Computed values

We ran rev-vdW-DF2//r²SCAN+rVV10 on the reaction HfCp(NMe2)3 → Hf(C5H5)(NMe2)2* + NMe2* (HfCp(NMe2)3 = (cyclopentadienyl)tris(dimethylamido)hafnium) at a full inhibitor layer of HCOOH (bound by HCOOH → CHO2* + ½ H2; 6.7 per nm²) on clean Cu(111) (1.48 nm² cell) (remark: not checked against measurements; a lower path may exist; a surface atom is drawn up, over an unknown barrier; from a constrained structure, not a true saddle; the inhibitors move aside, over an unknown barrier) and found that its E$_{TS}$ − E(separated reactants) is 1.23 eV, its E$_a$ from the adsorbed state is 2.07 eV and its TS energy on the inhibited surface relative to that on the uninhibited surface, each at its best site is 1.42 eV.
When the reaction [C4H9S]* + HfCp2Cl2 → Cl* + [C4H9S]Hf(C5H5)2Cl (HfCp2Cl2 = dichlorobis(cyclopentadienyl)hafnium) at a full inhibitor layer of butanethiol (bound by BuSH → C4H9S* + ½ H2; 5.7 per nm²) on clean Ru(0001) (1.57 nm² cell) is calculated with rev-vdW-DF2//r²SCAN+rVV10 (remark: not checked against measurements; from a constrained structure, not a true saddle), the E$_{TS}$ − E(separated reactants) is 7.44 eV and the E$_a$ from the adsorbed state is 7.94 eV.
We ran HSE06-D3(BJ)//r²SCAN+rVV10 on the reaction O-AlMe2* + O3 → O-AlMe(CH2-OOOH)* (oxidant's insertion; following O-H* + AlMe3 → O-AlMe2* + CH4; the grafted Al is bonded to one O and one OH of the surface) on (0001)-oriented α-Al$_2$O$_3$ with a hydroxylated surface, 15.3 bridge-bonded OH per nm² (1.37 nm² cell) (remark: not checked against measurements; a higher saddle may lie on the way; one determinant describes ozone poorly) and found that its saddle-point energy relative to the separated reactants is 0.19 eV.
When the reaction O-H* + CoCp2 → O-Co(C5H5)* + CpH (CoCp2 = bis(cyclopentadienyl)cobalt) at a full inhibitor layer of (dimethylamino)trimethylsilane (bound by SiMe3(NMe2) + H* → SiC3H9* + C2H7N; 2.8 per nm²) on amorphous SiO$_2$ surface bearing 4.1 OH groups per nm² (1.45 nm² cell) is calculated with rev-vdW-DF2//r²SCAN+rVV10 (remark: not checked against measurements; a higher saddle may lie on the way; from a constrained structure, not a true saddle; one patch of a glass that a learned potential made; the slab has a lower form), the E$_{TS}$ − E(separated reactants) is 2.55 eV, the E$_a$ from the adsorbed state is 3.00 eV and the TS energy on the inhibited surface relative to that on the uninhibited surface, each at its best site is 2.60 eV.
We ran ωB97M-V//r²SCAN+rVV10 on the reaction [C5H7O2]* + Mo(CO)6 → [C5H7O2]Mo(CO)5* + CO at a full inhibitor layer of acetylacetone (enol) (bound by Hacac + NH2* → C5H7O2* + NH3; 3.4 per nm²) on amorphous Si3N4 with 4.3 NH2 and 4.3 NH per nm² (1.16 nm² cell) (remark: not checked against measurements; its edge-sharing tetrahedra may be unusually reactive; one patch of a glass that a learned potential made; the slab has a lower form) and found that its E$_{TS}$ − E(separated reactants) is 0.66 eV, its E$_a$ from the adsorbed state is 1.20 eV, its reaction energy with the products still adsorbed, referenced to the separated reactants is 0.29 eV and its ΔE, separated reactants → separated products is 0.29 eV.
When the reaction O-H* + HfI4 → O-HfI3* + HI at a full inhibitor layer of aniline (bound by aniline + OH* → C6H6N* + H2O; 4.2 per nm²) on amorphous HfO$_2$ surface bearing 6.7 OH groups per nm² (1.19 nm² cell) is calculated with ωB97M-V//r²SCAN+rVV10 (remark: not checked against measurements; a higher saddle may lie on the way; one patch of a glass that a learned potential made), the E$_{TS}$ − E(separated reactants) is 1.61 eV, the E$_a$ from the adsorbed state is 2.33 eV and the TS energy on the inhibited surface relative to that on the uninhibited surface, each at its best site is 3.87 eV.
We ran rev-vdW-DF2//r²SCAN+rVV10 on the reaction MoOCl4 → MoOCl3* + Cl* at a full inhibitor layer of bis(dimethylamino)dimethylsilane (bound by SiMe2(NMe2)2 → SiC6H17N2* + ½ H2; 2.0 per nm²), less one molecule per cell, on clean Mo(110) (1.54 nm² cell) (remark: not checked against measurements) and found that its E$_{TS}$ − E(separated reactants) is -5.93 eV and its E$_a$ from the adsorbed state is 0.05 eV.
When the reaction Ru(tmm)(CO)3 → Ru(tmm)(CO)2* + CO (Ru(tmm)(CO)3 = tricarbonyl(trimethylenemethane)ruthenium) at a full inhibitor layer of (dimethylamino)trimethylsilane (bound by SiMe3(NMe2) + H* → SiC3H9* + C2H7N; 2.7 per nm²), less one molecule per cell, on amorphous WO$_3$ slab with a surface OH density of 4.1 per nm², modeling the native oxide on tungsten (1.46 nm² cell) is calculated with r²SCAN+rVV10 (remark: not checked against measurements; an unconfirmed saddle; one patch of a glass that a learned potential made), the E$_{TS}$ − E(separated reactants) is 0.98 eV, the E$_a$ from the adsorbed state is 1.73 eV and the TS energy on the inhibited surface relative to that on the uninhibited surface, each at its best site is 0.05 eV.
We ran r²SCAN+rVV10 on the reaction MoCl5 → MoCl4* + Cl* at a full inhibitor layer of ethanol (bound by EtOH + OH* → C2H5O* + H2O; 3.4 per nm²), less one molecule per cell, on amorphous MoO$_3$ surface bearing 4.1 OH groups per square nanometer, a model of the native oxide on Mo metal (1.46 nm² cell) (remark: not checked against measurements; from a constrained structure, not a true saddle; one patch of a glass that a learned potential made; the top may be a constrained point on the way into the layer) and found that its E$_{TS}$ − E(separated reactants) is -0.64 eV and its TS energy on the inhibited surface relative to that on the uninhibited surface, each at its best site is 0.13 eV.
We ran optB88-vdW//r²SCAN+rVV10 on the reaction [C2H3O2]* + AlMe2(OiPr) → Me* + [C2H3O2]AlMe(OiPr)* (AlMe2(OiPr) = isopropoxodimethylaluminium) at a full inhibitor layer of acetic acid (bound by AcOH → C2H3O2* + ½ H2; 7.4 per nm²), less one molecule per cell, on bare W(110) (1.48 nm² cell) (remark: not checked against measurements) and found that its E$_{TS}$ − E(separated reactants) is 1.75 eV, its E$_a$ from the adsorbed state is 2.32 eV and its reaction energy with the products still adsorbed, referenced to the separated reactants is 1.06 eV.
When the reaction Si-N + NH3 → Si-NH2 + H-N of one molecule with one Si-N bond in amorphous silicon nitride with excess silicon and 13 at.% incorporated H (SiN:H, simulated as Si$_{52}$N$_{56}$H$_{16}$) (at one 1.78 Å bond picked for a low transition state, with the attacked Si bonded to 3 N and 1 Si, and the leaving N to 3 Si at angles of 103° and 113° to the bond) is calculated with PBE0-D3(BJ) on r²SCAN+rVV10 geometries (remark: barely checked against measurements; the glass is a bond-switching model; probably about 0.2 eV too low, to judge by coupled cluster on molecules), the transition-state energy relative to the gas-phase molecule and pristine glass is -0.05 eV and the activation energy relative to the molecule's lowest-energy state next to the bond is 0.94 eV.
When the reaction Si-CH3 + NH3 → Si-NH2 + CH4 of one molecule with one Si-CH3 bond in Si$_{30}$C$_{10}$O$_{55}$H$_{30}$ supercell representing OSG (SiCOH) with 1 terminal methyl per 3 Si (lowest found in a search over such bonds) is calculated with r²SCAN on r²SCAN+rVV10 geometries (remark: barely checked against measurements; the glass is a bond-switching model; probably about 0.2 eV too low, to judge by coupled cluster on molecules), the transition-state energy relative to the gas-phase molecule and pristine glass is 2.04 eV.
We ran r²SCAN+rVV10 on the reaction [C6H6N]* + TiCl4 → Cl* + [C6H6N]TiCl3 at a full inhibitor layer of aniline (bound by aniline + OH* → C6H6N* + H2O; 2.7 per nm²) on amorphous TiO$_2$ surface bearing 4.1 OH groups per nm² (1.46 nm² cell) (remark: not checked against measurements; a lower path may exist; from a constrained structure, not a true saddle; one patch of a glass that a learned potential made; the products lie above the transition state; the top may be a constrained point on the way into the layer) and found that its E$_{TS}$ − E(separated reactants) is -0.63 eV.
When the reaction Si-C + NH3 → Si-NH2 + H-C of one molecule with one Si-C bond in hydrogenated amorphous silicon carbonitride (SiCN:H) with 39% H (modelled as Si36N22C28H54) (at one 1.96 Å bond picked for a low transition state, with the attacked Si bonded to 1 N and 3 C, and the leaving C to 1 H and 3 Si at angles of 102°, 111° and 121° to the bond) is calculated with PBE0-D3(BJ) on r²SCAN+rVV10 geometries (remark: barely checked against measurements; the glass is a bond-switching model; probably about 0.2 eV too low, to judge by coupled cluster on molecules), the transition-state energy relative to the gas-phase molecule and pristine glass is 0.47 eV and the activation energy relative to the molecule's lowest-energy state next to the bond is 0.83 eV.
When the reaction O-H* + Hf(NMe2)4 → O-Hf(NMe2)3* + HNMe2 (Hf(NMe2)4 = tetrakis(dimethylamido)hafnium) at a full inhibitor layer of acetylacetone (enol) (bound by Hacac + OH* → C5H7O2* + H2O; 3.1 per nm²), less one molecule per cell, on amorphous Ta2O5 with 4.7 OH per nm² (1.27 nm² cell) is calculated with HSE06-D3(BJ)//r²SCAN+rVV10 (remark: not checked against measurements; one patch of a glass that a learned potential made; other bonds change too; the slab has a lower form), the E$_{TS}$ − E(separated reactants) is -2.17 eV, the reaction energy with the products still adsorbed, referenced to the separated reactants is -2.68 eV and the ΔE, separated reactants → separated products is -1.98 eV.
We ran r²SCAN+rVV10 on the reaction [C5H4N]* + MoCl5 → Cl* + [C5H4N]MoCl4* at a full inhibitor layer of pyridine (bound by pyridine → C5H4N* + ½ H2; 4.5 per nm²) on bare (100) face of TiN (1.78 nm² cell) (remark: not checked against measurements; a structure isn't fully relaxed; from a constrained structure, not a true saddle) and found that its E$_{TS}$ − E(separated reactants) is 1.12 eV.
We ran optB88-vdW//r²SCAN+rVV10 on the reaction [C4H9S]* + Ru(tmm)(CO)3 → [C4H9S]Ru(tmm)(CO)2* + CO (Ru(tmm)(CO)3 = tricarbonyl(trimethylenemethane)ruthenium) at a full inhibitor layer of butanethiol (bound by BuSH + OH* → C4H9S* + H2O; 5.6 per nm²) on Cu2O(100) with 5.6 bridging OH per nm² (a model of copper's native oxide) (1.43 nm² cell) (remark: not checked against measurements; from a constrained structure, not a true saddle) and found that its E$_{TS}$ − E(separated reactants) is 6.01 eV and its E$_a$ from the adsorbed state is 6.51 eV.
When the reaction Ru(EtCp)2 → C14H17Ru* + H* (by C-H scission; Ru(EtCp)2 = bis(ethylcyclopentadienyl)ruthenium) at a full inhibitor layer of aniline (bound by aniline → C6H6N* + ½ H2; 3.4 per nm²) on bare WC(0001), ending in W (0.88 nm² cell) is calculated with r²SCAN+rVV10 (remark: not checked against measurements; an unconfirmed saddle; other bonds change too), the E$_{TS}$ − E(separated reactants) is 0.52 eV and the TS energy on the inhibited surface relative to that on the uninhibited surface, each at its best site is 3.18 eV.
We ran rev-vdW-DF2 on r²SCAN+rVV10 geometries on the reaction B-O + HCl → B-Cl + H-O of one molecule with one B-O bond in Si$_{28}$B$_6$P$_4$O$_{75}$ model of BPSG with three B and two P for every 14 Si (at one 1.38 Å bond picked as typical, with the attacked B bonded to 3 O, and the leaving O to 1 B and 1 P at an angle of 142° to the bond) (remark: barely checked against measurements; the glass is a bond-switching model; probably about 0.2 eV too low, to judge by coupled cluster on molecules) and found that its transition-state energy relative to the gas-phase molecule and pristine glass is 1.47 eV and its activation energy relative to the molecule's lowest-energy state next to the bond is 1.60 eV.